Simulation summary

r²SCAN predicts that a Si dopant on an As site in cubic boron monoarsenide (charge state -1) (remark: such values missed their lab check, which had only other elements) has an initial-state chemical shift of the B 1s binding energy with respect to the defect-free host, averaged over 4 atoms located 2.0 Å from the center of the defect of -1.18 eV.